We ran PBEsol on ordered CdS$_{0.375}$Te$_{0.625}$ (P3m1, no. 156) (+1% [0001] uniaxial strain) and found that its E(ε) − E(0) is 0.425 meV per atom and its uniaxial stress (tension positive) is 0.560 GPa.